Within hybrid DFT (HSE06), Sn2Ba3O7 [Cmmm] (+1% biaxial strain in the (001) plane) is found to have a calculated smallest direct gap of 3.502 eV. NiW2 [I4/mcm] was studied in DFT (PBEsol), where its density of states within about 0.4 eV of the Fermi level equals 0.918 states/eV per atom.